| crystal | symmetry | case | functional | remark | result |
|---|---|---|---|---|---|
| cobalt aluminide | Pm-3m | V_Co–Br complex, Br coordination: 8 Al + 6 Co, vacancy E_f included, Br ref.: HBr with H2 evolved, Co ref.: pure element | PBEsol on rescaled r2SCAN geometries | not checked against measurements; run without spin, though r2SCAN would give the crystal moments | solution energy (without zero-point energy) 5.71 eV; solution energy (with zero-point energy from r2SCAN) 5.71 eV |
| β-Ga2O3 | C2/m | Cl on O's site next to Fe on Ga's site, charge +1, spin 5/2, on the O site with 3 Ga at a mean 1.91 Å and the Ga site with 6 O at a mean 2.00 Å, about C1 symmetry, nucleus: O with 2 Ga at 1.84 to 1.85 Å and 1 Fe at 1.93 Å, 1.93 Å from the atom with the most spin | HSE06 | - | isotropic ¹⁷O hyperfine coupling a -15.6 MHz; axial ¹⁷O hyperfine coupling b (A∥ = a + 2b) 1.77 MHz; quadrupole coupling eQVzz/h of ¹⁷O 5.71 MHz; field-gradient asymmetry η 0.18; net spin on the atom (in its Voronoi cell) 0.129 electrons; net s spin on the atom (in its PAW sphere) 0.009 electrons |